{"compound": "As1 N2 P1 V4", "space_group": "P-6m2", "method": "r2SCAN + SOC", "arsenic orbital moment m_orb for S ∥ c [Bohr magnetons]": 0.004, "orbital moment of As for a-axis magnetisation [Bohr magnetons]": 0.002}
{"compound": "Ca2 Mn1 Sb2", "space_group": "Cmc21", "method": "r2SCAN + SOC", "manganese orbital moment m_orb for S ∥ c [Bohr magnetons]": 0.032, "Mn orbital moment for magnetization along [−0.11 1 0] [Bohr magnetons]": 0.030}
{"compound": "VGe2", "space_group": "Fddd", "method": "r2SCAN + SOC", "V orbital moment for magnetization along the b axis [Bohr magnetons]": 0.004}
{"compound": "Fe2 Ga1 Ni9", "space_group": "P4/mmm", "method": "r2SCAN + SOC", "iron orbital moment m_orb for S ∥ c [Bohr magnetons]": 0.051, "orbital moment of Fe for a-axis magnetisation [Bohr magnetons]": 0.050}
{"compound": "Rh4 V1 Zn3", "space_group": "Pmmm", "method": "r2SCAN + SOC", "orbital moment of V for a-axis magnetisation [Bohr magnetons]": 0.005}
{"compound": "CsCrCl3", "space_group": "C2/c", "method": "r2SCAN + SOC", "Cr orbital moment for magnetization along [1 0 −0.79] [Bohr magnetons]": -0.022, "Cr orbital moment for magnetization along the b axis [Bohr magnetons]": -0.013}
{"compound": "C2H8Cl2MnN4O2", "space_group": "Iba2", "method": "r2SCAN + SOC", "Mn orbital moment for magnetization along the b axis [Bohr magnetons]": 0.004, "orbital moment of Mn for a-axis magnetisation [Bohr magnetons]": 0.003}
{"compound": "Ni5 Pt1 Zn2", "space_group": "Cmmm", "method": "r2SCAN + SOC", "orbital moment of Pt for a-axis magnetisation [Bohr magnetons]": 0.057, "platinum orbital moment m_orb for S ∥ c [Bohr magnetons]": 0.046}
{"compound": "Co1 Ni6 Rh1", "space_group": "P4/mmm", "method": "r2SCAN + SOC", "rhodium orbital moment m_orb for S ∥ c [Bohr magnetons]": 0.067, "orbital moment of Rh for a-axis magnetisation [Bohr magnetons]": 0.071}
{"compound": "TaCrB4", "space_group": "P6/mmm", "method": "r2SCAN + SOC", "chromium orbital moment m_orb for S ∥ c [Bohr magnetons]": 0.032, "orbital moment of Cr for a-axis magnetisation [Bohr magnetons]": 0.007}
{"compound": "La1 Mn1 Ni2", "space_group": "R-3m", "method": "r2SCAN + SOC", "Mn orbital moment for magnetization along [−0.17 −0.33 1] [Bohr magnetons]": 0.018, "Ni orbital moment for magnetization along [−0.17 −0.33 1] [Bohr magnetons]": 0.005, "orbital moment of Mn for a-axis magnetisation [Bohr magnetons]": 0.005}
{"compound": "Cs2NaMoBr6", "space_group": "Fm-3m", "method": "r2SCAN + SOC", "molybdenum orbital moment m_orb for S ∥ c [Bohr magnetons]": -0.019, "orbital moment of Mo for a-axis magnetisation [Bohr magnetons]": -0.019}
{"compound": "Co1 Cr2 Ir1", "space_group": "P4/mmm", "method": "r2SCAN + SOC", "iridium orbital moment m_orb for S ∥ c [Bohr magnetons]": 0.031, "orbital moment of Cr for a-axis magnetisation [Bohr magnetons]": 0.009, "orbital moment of Co for a-axis magnetisation [Bohr magnetons]": 0.068, "orbital moment of Ir for a-axis magnetisation [Bohr magnetons]": 0.034}
{"compound": "Co1 Nb2 Zn3", "space_group": "P63/mmc", "method": "r2SCAN + SOC", "niobium orbital moment m_orb for S ∥ c [Bohr magnetons]": 0.007}
{"compound": "Al4 Pd5 Ti1", "space_group": "P4/mmm", "method": "r2SCAN + SOC", "titanium orbital moment m_orb for S ∥ c [Bohr magnetons]": -0.012}
{"compound": "Al5 Cr1 Hf1", "space_group": "P4/mmm", "method": "r2SCAN + SOC", "chromium orbital moment m_orb for S ∥ c [Bohr magnetons]": -0.007, "orbital moment of Hf for a-axis magnetisation [Bohr magnetons]": 0.002, "orbital moment of Cr for a-axis magnetisation [Bohr magnetons]": 0.011}